Formula  Symmetry  Case  Method  Remark  Result
WMo  Cmmm  (100) surface, 6.3 Å film  GGA-PBE  -  electronic density of states near the Fermi level (within about 0.2 eV) 1.215 states/eV per atom
sellaite (magnesium fluoride)  -  neutral V_{Mg} center, calculated in a cell of 24 atoms  GGA-PBE  -  theoretical ε(lowest unoccupied) − ε(highest occupied) 0.000 eV
tetradymite-type Bi2Se2Te  -  freestanding sheet, layer number N = 1  PET-OMat-S+D3(BJ) (machine-learned potential)  -  cleavage energy E_cl 0.3 J/m^2
ZIS  -  Cu_{Zn} center in a sheet, biaxially strained in plane by +1.2%, doped at 1 in 4  PBE+D3(BJ)  doubtful: the moment doesn't fit the electron count, so bands are partly filled on this k-mesh  total spin magnetic moment of the cell 0.778 Bohr magnetons; maximum local spin moment 0.252 Bohr magnetons
Ga3In3P2Sb4  No. 3  -  GGA-PBE  -  theoretical ε(lowest unoccupied) − ε(highest occupied) 0.024 eV
PbSiGe2  No. 160  -  GGA-PBEsol  -  electronic density of states near the Fermi level (within about 0.4 eV) 0.161 states/eV per atom
(001) AlAu surface  No. 62  thickness t = 6.3 Å  DFT-LDA  -  work function φ 4.4 eV
(11-20) AlGaSb2 surface  No. 160  thickness t = 8.7 Å  HSE06@PBE  -  ionization energy 4.9 eV
WNbSe4  No. 8  freestanding sheet, layer number N = 1  PBE+D3(BJ)  -  mean nearest-neighbor separation 2.551 Å; thickness excluding van der Waals radii 3.434 Å; a-axis lattice constant 3.367 Å; lattice parameter b 5.827 Å
(100) NiPdGeSi surface  No. 31  thickness t = 6.9 Å  GGA-PBEsol  -  γ_surf 1.6 J/m^2
(100) Ni2KSe2 surface  No. 139  thickness t = 5.8 Å  r2SCAN meta-GGA  -  electronic density of states near the Fermi level (within about 0.2 eV) 1.103 states/eV per atom
W5Mo  Cmmm  (010) surface, 4.5 Å film  GGA-PBE  -  mean nearest-neighbor separation 2.602 Å; height difference between the highest and lowest nuclei in the film 2.091 Å; smallest interatomic separation 2.569 Å
(010) NiPdSi2 surface  No. 26  thickness t = 11.7 Å  GGA-PBEsol  -  γ_surf 2.1 J/m^2
FeCoNi  P3m1  (11-20) surface, 6.3 Å film  GGA-PBE  -  mean nearest-neighbor separation 2.400 Å; height difference between the highest and lowest nuclei in the film 5.000 Å; smallest interatomic separation 2.336 Å
TiHfSi4  No. 22  neutral V_{Hf} center, calculated in a cell of 36 atoms  GGA-PBEsol  -  electronic density of states near the Fermi level (within about 0.4 eV) 0.403 states/eV per atom
Sn2Si5C5  Cm  -  optB88-vdW  -  electronic density of states near the Fermi level (within about 0.4 eV) 0.190 states/eV per atom
nickel monosilicide  -  film, in (001) orientation,, roughly 11 Å in thickness, outermost Ni sites occupied by Pt  GGA-PBEsol  -  electronic density of states near the Fermi level (within about 0.2 eV) 0.323 states/eV per atom
Al6InGeP6As2  P1  middle pair  optB88-vdW  doubtful  total spin magnetic moment of the cell 0.001 Bohr magnetons
scandia  No. 167  Sn_{Sc} center, x_Sn = 25%  GGA-PBEsol  doubtful: the moment doesn't fit the electron count, so bands are partly filled on this k-mesh  total spin magnetic moment of the cell 0.658 Bohr magnetons; maximum local spin moment 0.171 Bohr magnetons
MnS2  P-1  sheet, 1 layer  r2SCAN meta-GGA  -  ionization energy 6.1 eV
SnTiSe4  No. 74  -  PET-OMat-S (machine-learned potential)  -  bulk modulus B 32 GPa
tungsten disulfide  No. 194  freestanding sheet, layer number N = 1  PBE+D3(BJ)  -  ΔH_f -0.8 eV atom⁻¹
(10-10) TiWN2 surface  No. 164  thickness t = 7.3 Å  GGA-PBE  -  electronic density of states near the Fermi level (within about 0.2 eV) 0.523 states/eV per atom
Mo3SSe4Te  No. 8  freestanding sheet, layer number N = 1  DFT-LDA  doubtful  E_vac − E_CBM 4.3 eV